Task: estimate the transition-state theory on optB88-vdW//r²SCAN+rVV10 result for the reaction N-H* + Ru(C6H6)(chd) → N-Ru(C6H6)(chd·H)* (Ru(C6H6)(chd) = (benzene)(1,3-cyclohexadiene)ruthenium) on AlN(0001) surface terminated by NH2 on three quarters of the top Al and by NH3 on the remaining quarter (A = 1.00 nm², P = 10 Pa) (remark: r2SCAN+rVV10 missed its lab check on sticking probabilities; a lower path may exist; the polar slab has an unscreened field).
Answer: log10 of the rate constant of the reaction from the adsorbed state in s⁻¹ (250 °C) -9.6